| crystal | case | method | remark | segregation energy E$_{seg}$, referenced to the lowest-energy site in bulk Mo (negative means segregation is favorable) [eV] |
|---|---|---|---|---|
| O_i at an asymmetric Σ27 GB in bcc Mo ((1 $\bar{4}$ 1)/($\bar{1}$1 $\bar{4}$ 5), 35.4°) | site at rank 2 of 87 in descending stability according to a machine-learned interatomic potential, solute atoms per area 0.79 nm⁻² | DFT (r2SCAN) | not checked against measurements; the solute changed the boundary's structure | -2.37 |